Computed values

With PBEsol, we obtain for the (100) surface of HfAgGe2 (P4/nmm) (3.8 Å film) a surface energy γ of 1.45 J/m2.